DFT-LDA gives an indium-for-lead substitution in PbBiO2F in P21/m (on 1 of 6 sublattice sites) (remark: doubtful: it includes the strain energy of another functional's geometry) a substitution energy of 0.6 eV.